Computed values

monoclinic Ga2Si2S7 [#12]; r²SCAN; average distance from the S site to its first coordination shell: 2.144 angstrom
monoclinic C7H8S [#4]; rVV10; average distance from the S site to its first coordination shell: 1.366 angstrom
monoclinic sodium bismuth tungsten sulfide (NaBiW2S8) [#12]; HSE06; average distance from the S site to its first coordination shell: 2.391 angstrom
TaNbS5 [Pm]; r²SCAN; average distance from the S site to its first coordination shell: 2.424 angstrom
monoclinic C12H8AgN5S3 [#5]; r2SCAN+D3(BJ); average distance from the S site to its first coordination shell: 1.684 angstrom
monoclinic C4H4S2 [#4]; HSE06+D3; average distance from the S site to its first coordination shell: 1.497 angstrom
monoclinic copper niobium sulfide (CuNbS3) [#12]; r²SCAN; average distance from the S site to its first coordination shell: 2.344 angstrom
C4MnNS5 [C2/c]; rVV10; average distance from the S site to its first coordination shell: 1.552 angstrom
rhombohedral ScGe2BiS5 [#160]; r2SCAN+rVV10 (remark: doubtful: the result may have an error that comes from the set-up or the analysis); average distance from the S site to its first coordination shell: 2.645 angstrom
monoclinic Bi2In2Sb2S9 [#12]; r2SCAN+D3(BJ); average distance from the S site to its first coordination shell: 2.762 angstrom
Na2LiCa6N3S3 [C2/m]; r²SCAN; average distance from the S site to its first coordination shell: 3.215 angstrom
monoclinic zinc tungsten sulfide (ZnWS4) [#15]; r2SCAN+rVV10; average distance from the S site to its first coordination shell: 2.376 angstrom